Crystal  Case  Theory  Remark  Result
α-cristobalite SiO₂(101) terminated by 4.9 non-geminal single silanol groups per nm²  reaction O-Ge(OEt)3* + Sb(SiMe3)3 → O-Ge(OEt)2(Sb(SiMe3)2)* + SiMe3(OEt) (ligand swap with a co-reactant; following O-H* + Ge(OEt)4 → O-Ge(OEt)3* + EtOH; the grafted Ge is bonded to one O of the surface), 1.63 nm² supercell  ωB97M-V//r²SCAN+rVV10  not checked against measurements  Ea (relative to the adsorbed state) 1.39 eV; apparent barrier referenced to separated reactants 0.53 eV; barrier for the back reaction of the adsorbed products 2.52 eV; Ea,overall incl. desorption (largest energy increase from any state to a later one) 1.39 eV
H/Si₀.₅Ge₀.₅(100)-(2×1) at a coverage of one H on each dimer atom  etch step (*GeH)(*Si)2SiH + H(g) → (*GeH)(*Si)SiH2 + *Si• (H• breaking the Si-Si back bond), at a site with one Si that starts bonded to H at 1.49, Si at 2.35, Si at 2.36 and Ge at 2.46 Å, whose 2.36 Å bond breaks, 1.22 nm² cell  r²SCAN+rVV10  this method missed its lab check on barriers; for an etchant aimed at that atom, though a free one may go elsewhere; no saddle was found; one random arrangement of the alloy; semilocal DFT tends to lower or remove radicals' barriers  energy barrier measured from the path's initial state 0.00 eV
H-covered Ge(001)-2×1  reaction Ge2H6(g) + H* → GeH3* + GeH4(g) (exchange with a surface group; the molecule's Ge atom gives one of its own H atoms to the leaving group, and takes the surface's) at a surface Sn atom next to Ge, 2.56 nm² cell  HSE06-D3(BJ)//r²SCAN+rVV10  not checked against measurements; a lower path may exist  Ea (relative to the adsorbed state) 1.69 eV; apparent barrier referenced to separated reactants 1.15 eV; Ea,overall incl. desorption (largest energy increase from any state to a later one) 1.69 eV
β-Si3N4(0001) with 6.0 NH2 and 6.0 NH per nm²  etch step (*N)2(*NH)SiF + HF(g) + H2O(g) → (*N)2SiF2···*NH2 + H2O(g) (HF adding across the Si-N back bond (to *NH), with H2O as the proton's relay; biaxially strained by -4%), 1.38 nm² cell  HSE06-D3(BJ)//r²SCAN+rVV10 with a CCSD(T) cluster correction  r2SCAN+rVV10 missed its lab check on barriers; other bonds change too  forward barrier from the adsorbed state 1.75 eV; ΔE‡ measured from the separated reactants 0.42 eV; reverse energy barrier ΔE‡ relative to an intermediate 0.92 eV; effective activation energy Ea,eff (largest rise from any state to any subsequent state, desorption included) 1.77 eV